Q: What does PET-OMat-S (machine-learned potential) give for AuFeV2O7 (space group C2) (biaxially strained by +1% in the (001) plane)?
A: The cell volume per atom is 13.7 Å³ per atom.